Simulation summary

r²SCAN predicts that PdMg2O4 (Imma) has a formation energy from the elements of -1.94 eV per atom.